Q: What does DFT (PBE) give for GaB4P5 (Cm, No. 8)?
A: The CBM effective mass is 0.31 mₑ.

Q: What does rVV10 give for ordered W0.5Mo0.5O3 (Pm, No. 6) (under biaxial strain of -3% in the (001) plane) (remark: doubtful)?
A: The CBM effective mass is 0.57 mₑ.

Task: estimate the DFT (r2SCAN) result for tantalum(V) oxide (Ta2O5) (Cm, No. 8) (+4.5% shear, axes [010] and [001]).
Answer: CBM effective mass 2.55 mₑ

Q: What does PBE+D3(BJ) give for MoAsBr (R3m, No. 160)?
A: The CBM effective mass is 0.46 mₑ.

Task: estimate the DFT (LDA) result for ScGa2AlO6 (R3).
Answer: CBM effective mass 0.40 mₑ

Q: What does DFT (LDA) give for ordered Sn0.5Si0.5O2 (P-3m1, No. 164)?
A: The CBM effective mass is 0.47 mₑ.

Task: estimate the DFT (PBEsol) result for SrCaZr2O6 (Fm-3m).
Answer: CBM effective mass 0.50 mₑ

Q: What does DFT (LDA) give for ZrSnS4 (I-4, No. 82)?
A: The CBM effective mass is 0.67 mₑ.